Simulation summary

r2SCAN+SOC gives Hf3Ru3Ge2Si [P-62m] a density of states within about 0.4 eV of the Fermi energy of 0.401 states/eV per atom.

GGA-PBEsol predicts that Ti₂HfSi₂ [P4/mbm, No. 127] has a density of states within about 0.4 eV of the Fermi energy of 0.692 states/eV per atom.

HISS predicts that BiZr₆Sb [Pm3̄, No. 200] has a density of states within about 0.4 eV of the Fermi energy of 1.035 states/eV per atom.

TM gives neutral antisite magnesium on the zirconium sublattice (12-fold site) in Bi₂Zr₆Mg [P31m, No. 157] (supercell of 27 atoms) a density of states within about 0.4 eV of the Fermi energy of 0.814 states/eV per atom.

r²SCAN gives a lead-for-aluminum substitution (6-fold site) in Al₇Ag₂Y₃ [C2/m, No. 12] (1/21 substitution) a density of states within about 0.4 eV of the Fermi energy of 0.318 states/eV per atom.

GGA-PBEsol gives F substituting for C in tetragonal YC2 [I4/mmm] (1 in 16) a density of states within about 0.4 eV of the Fermi energy of 0.246 states/eV per atom.

mBEEF predicts that a selenium-for-oxygen substitution (site 1 of 8) in TiNb₂HfO₈ [Pm, No. 6] (1/16 substitution) (remark: doubtful: the average over energy may be far from the value at the Fermi level itself, and can even change the other way) has a density of states within about 0.4 eV of the Fermi energy of 0.257 states/eV per atom.

MVS gives a tin-for-aluminum substitution in AlPd₂ScSr [I4̄m2, No. 119] (1/5 substitution) a density of states within about 0.4 eV of the Fermi energy of 0.680 states/eV per atom.

OFR2 gives PtPd₈Te₆ [Pm, No. 6] (middle one of the dopant pairs) a density of states within about 0.4 eV of the Fermi energy of 0.551 states/eV per atom.

r2SCAN-L gives Au₂PtY [I4̄m2, No. 119] a density of states within about 0.4 eV of the Fermi energy of 0.352 states/eV per atom.

r²SCAN predicts that NiPd₂Te₆ [P3̄1m, No. 162] has a density of states within about 0.4 eV of the Fermi energy of 0.466 states/eV per atom.

r2SCAN-L gives Ga₄ZnCu₃Ca₂ [P4̄m2, No. 115] a density of states within about 0.4 eV of the Fermi energy of 0.403 states/eV per atom.

r²SCAN gives the neutral gallium vacancy in GaCa₃N [Pm3̄m, No. 221] (supercell of 35 atoms) a density of states within about 0.4 eV of the Fermi energy of 0.615 states/eV per atom.

DFT-LDA predicts that Mn substituting for Ti in TiPo [P63/mmc] (1 in 18) has a density of states within about 0.4 eV of the Fermi energy of 1.045 states/eV per atom, a spin polarisation near the Fermi level of -4.70 %, a total magnetic moment per cell of 2.753 μB and a max. atomic spin moment m_s of 3.939 μB.

r²SCAN predicts that the neutral strontium vacancy in Rh₄MgSr [F4̄3m, No. 216] (supercell of 24 atoms) has a density of states within about 0.4 eV of the Fermi energy of 1.032 states/eV per atom.

HSE gives P substituting for O (site 8 of 8) in HfNbTi2O8 [Pmm2] (1 in 16) a density of states within about 0.4 eV of the Fermi energy of 0.131 states/eV per atom.

SOGGA predicts that Ti₅HfSi₄ [P4/m, No. 83] has a density of states within about 0.4 eV of the Fermi energy of 0.725 states/eV per atom and a mixing enthalpy with respect to P4/mbm Hf₃Si₂ and P4/mbm Ti₃Si₂ of 17.09 meV per atom.

HSE predicts that the neutral strontium vacancy in Pt₃SrP [C2/m, No. 12] (supercell of 30 atoms) (remark: doubtful: the cells may differ in a second way, such as a distortion that only some of them made, so their differences needn't come from the stated change) has a density of states within about 0.4 eV of the Fermi energy of 0.242 states/eV per atom.

r2SCAN+SOC predicts that a hafnium-for-zirconium substitution in Pt₂IrZr [P4/mmm, No. 123] (1/8 substitution) has a density of states within about 0.4 eV of the Fermi energy of 0.518 states/eV per atom.

r2SCAN+D4 predicts that Bi₆In₈Mg [R3̄, No. 148] has a density of states within about 0.4 eV of the Fermi energy of 0.379 states/eV per atom.

HSE12s gives Sc3Co2Ga [P4/mmm] a density of states within about 0.4 eV of the Fermi energy of 0.410 states/eV per atom, a spin polarisation near the Fermi level of 11.72 % and a max. atomic spin moment m_s of 1.803 μB.

GGA-PBEsol gives a tungsten-for-molybdenum substitution in C15 Mo₂Zr [Fd3̄m, No. 227] (25% W doping) a density of states within about 0.4 eV of the Fermi energy of 0.587 states/eV per atom.

r²SCAN gives a hafnium-for-scandium substitution (10-fold site) in Zn₅PdSc₂ [P2₁/m, No. 11] (1/8 substitution) a density of states within about 0.4 eV of the Fermi energy of 0.424 states/eV per atom.

r²SCAN gives a neutral Bi-on-Mg antisite (site 3 of 5) in Mg14InBi [P4/mmm] (32-atom cell) a density of states within about 0.4 eV of the Fermi energy of 0.394 states/eV per atom.